Calculated properties

formula & symmetry & method & magnetocrystalline anisotropy constant [MJ/m³] & MCA energy [meV per magnetic atom] \\
\hline
ZnCoTi & Cmcm, No. 63 & r²SCAN with spin–orbit coupling & 0.15 & 0.038 \\
AlV & P2$_{1}$/m, No. 11 & r²SCAN with spin–orbit coupling & 0.027 & 0.0049 \\